1. (1 0 0) tetragonal Hg₂AgBSe₄ surface in I4̄, no. 82, 11.5-Å-thick slab: r²SCAN EA 4.9 eV
2. SrHN in Pnma, (001) surface, 11.1 Å film: HSE06 computed minimum direct band gap 1.894 eV